Within HISS+SOC, Pb4Se2STe [Cm] (+1% uniaxial strain along [001]) (remark: doubtful: the k-points may have missed a band edge, or a crossing of bands) is found to have a theoretical band gap of 0.7 eV. Within hybrid DFT (HSE06), elemental silicon is found to have a theoretical band gap of 1.1 eV. In the lab, it shows a band gap of 1.12 eV (diamond structure). Within hybrid DFT (HSE06), zinc-blende magnesium selenide ((111) plane strained biaxially by -2.4%) is found to have a theoretical band gap of 3.7 eV. In experiments on unstrained MgSe (zinc blende, F-43m), the band gap is 4.05 eV (300 K). Within evGW@r2SCAN, CdSnZn₂Te₄ [I4̄, tetragonal] is found to have a theoretical band gap of 1.2 eV. Within rVV10, AuTlBr₄ [C2/m, monoclinic] ((010) plane strained biaxially by -2.25%) is found to have a theoretical band gap of 0.5 eV. A15 trichromium silicide ((111) plane strained biaxially by -3%) was studied in r2SCAN+rVV10, where its theoretical band gap equals 0.0 eV. Experiment gives unstrained Cr3Si (A15, Pm-3n) a band gap of 0 eV (metallic, no gap). cadmium(II) telluride (uniaxial strain ε = +1% along [111]) was studied in DFT (r2SCAN), where its theoretical band gap equals 1.1 eV. Measurements on unstrained CdTe (zincblende, F-43m) find a band gap of 1.56 eV (300 K). Sn₅GeSi₄C₂ [Cm, monoclinic] ((001) plane strained biaxially by +2%) was studied in vdW-DF-cx, where its theoretical band gap equals 0.0 eV. Cd₂SeTe [R3m, rhombohedral] was studied in ωB97X, where its theoretical band gap equals 5.0 eV. Within DFT (r2SCAN), Al₂PSb [R3m, rhombohedral] (at p = 4 GPa) is found to have a theoretical band gap of 0.6 eV. Ge₃S₄Se₂ [P3m1, trigonal] was studied in HISS+SOC, where its theoretical band gap equals 0.6 eV. Within hybrid DFT (HSE06), stannite Ag2ZnSiSe4 [I-42m] is found to have a theoretical band gap of 1.4 eV. B2 HfNi [Pm3̄m, cubic] was studied in HISS, where its theoretical band gap equals 0.0 eV. Within hybrid DFT (HSE06), Pb₃SeTe₂ [P3̄m1, trigonal] is found to have a theoretical band gap of 1.0 eV. K2AsBr5 [C2] (on the lattice of K2SbBr5) was studied in optB88-vdW, where its theoretical band gap equals 2.2 eV. Within hybrid DFT (HSE06), Zr₃B₄ [Immm, orthorhombic] (cell parameters taken from Nb₃B₄) is found to have a theoretical band gap of 0.0 eV.